Computed values

Calculations on a sheet of Hf3S2SeTe3 (space group R3) (4 layers) with HSEsol yield an E$_{vac}$ − E$_{CBM}$ of 4.72 eV.
Calculations on a (010)-oriented slab of SnTa$_{5}$ (thickness ≈ 14 Å, indexed as {110} in the underlying cubic cell) with DFT (PBEsol) yield a near-Fermi-level density of states (DOS, window half-width ≈ 0.2 eV) of 0.969 states/eV per atom.
With MACE-MPA-0 (machine-learned potential), we obtain for S substituting for N in Ba4N2FBr (space group R-3m) (1 in 8) a substitution energy of -2.17 eV.
Calculations on Ca at the Sr position (Ca$_\text{Sr}$) in Al$_{2}$Mg$_{6}$Sr (space group P4/mmm) (1 in every 4 substituted) with rev-vdW-DF2 (remark: doubtful: it includes the strain energy of another functional's geometry) yield a substitution energy of 0.25 eV.
With AM05, we obtain for a (0001)-oriented slab of Fe (ca. 8 Å thick, outermost iron exchanged for indium) a net magnetic moment μ of 0.43 μB/atom.
Calculations on TlLi$_{2}$AsSe$_{4}$ (space group I$\bar{4}$2m) with hybrid DFT (HSE06) yield a formation enthalpy of -0.67 eV atom⁻¹.
With DFT (PBEsol), we obtain for N at the O position (N$_\text{O}$) (site 5 of 6) in GaInCd$_{3}$O$_{6}$ (space group R3m) (16.7% N substitution) a net magnetic moment of the simulation cell (spin only) of 1 μ_B and a largest atomic spin magnetic moment of 0.692 μ_B.
Calculations on the (010) facet of SnZrCa$_{2}$S$_{6}$ (space group P2$_{1}$/c) (slab thickness = 14.0 Å) with DFT (PBEsol) yield an E$_{vac}$ − E$_{VBM}$ of 6.08 eV.
Calculations on Ga$_{7}$Ag$_{2}$Sr$_{3}$ (space group C2/m) with hybrid DFT (HSE06) yield a near-Fermi-level density of states (DOS, window half-width ≈ 0.4 eV) of 0.325 states/eV per atom.
With SevenNet-l3i5 (machine-learned potential), we obtain for Fe at the Pt position (Fe$_\text{Pt}$) (3-fold site) in Pd$_{4}$Pt$_{2}$GeSi$_{2}$ (space group P1) (1 in every 6 substituted) a substitution energy of 0.89 eV.
Calculations on the (010) facet of In$_{4}$NP$_{2}$As (space group Cm) (slab thickness = 8.0 Å) with hybrid DFT (HSE06) yield an E$_{vac}$ − E$_{CBM}$ of 4.14 eV.
Calculations on the (010) facet of Ga$_{2}$InP$_{2}$Sb (space group Cm) (slab thickness = 8.2 Å) with SCAN+rVV10 (remark: doubtful: it includes the strain energy of another functional's geometry) yield an E$_{surf}$ of 0.74 J/m^2.